Compound	Case	measured	Method	Calculated lowest direct band-gap energy E_dir [eV]
cadmium telluride	(110) slab, 13.8 Å film	bulk CdTe (zinc blende, F-43m): band gap = 1.5 eV	HSE06@PBE	1.940